Simulation summary

Crystal  Space group  System  Functional  Remark  Result
ZrPt3S3Se5  Pm  -  r²SCAN+rVV10  doubtful: it includes the strain energy of another functional's geometry  formation energy -0.73 eV per atom
SrGaP  P4/nmm, no. 129  -  HSE06  -  density of states within about 0.2 eV of the Fermi level 0.142 states/eV per atom
MgPd5  Cmmm, no. 65  +2.4% (001) biaxial strain  AM05  -  volume 14.8 Å³ per atom
HfGe3Zr4N2  Fmmm, no. 69  -  PBEsol  -  formation energy -0.44 eV per atom
γ-CuTi-type TiAg  -  +0.8% uniaxial strain parallel to [110]  HSE06  -  density of states within about 0.2 eV of the Fermi level 0.303 states/eV per atom; mean Fermi velocity 4.319 10⁵ m/s; energy relative to the unstrained cell 0.064 meV/atom; uniaxial stress, positive in tension 0.339 GPa
CoNi5  Cmmm, no. 65  -  r2SCAN  -  formation energy 0.00 eV per atom
Mg5HgO6  P-3m1, no. 164  -  rSCAN  -  mean electron effective mass 0.62 electron masses
Ga4BAs5  I-4m2, no. 119  +2% uniaxial strain parallel to [100]  PBEsol  -  volume 20.9 Å³ per atom
MgB2GeN4  I-42m, no. 121  -1.2% uniaxial strain parallel to [100]  GW (G₀W₀@HSE06)  -  calculated band gap 4.76 eV
Ti4ZrS5Se5  P3m1, no. 156  -  MN15-L  -  density of states within about 0.4 eV of the Fermi level 0.215 states/eV per atom
RhPt5  Cmmm, no. 65  +1.5% (010) biaxial strain  LDA  -  density of states within about 0.2 eV of the Fermi level 1.899 states/eV per atom
Nb2Zn  I4/mmm, no. 139  -  r2SCAN  -  resistivity from phonons at 300 K (in the basal plane) 66.08 μΩ cm; resistivity from phonons at 300 K (along c) 31.82 μΩ cm; electron-phonon coupling constant λ 0.626; electrons' mean free path at 300 K 2.858 nm